crystal, symmetry, method, bulk modulus [GPa]
MgV2O6, P-1, r²SCAN+U, 25
Mn7Si12, I4122, r²SCAN, 168
Zr₂₅Te₄₈, P3̄1m, r²SCAN, 31
GdAl₂₃GeSi₅O₄₈, P1, r²SCAN, 197